DFT results

RbAu4Sn5 [P-6m2]; r2SCAN; volume: 26.8 Å³ per atom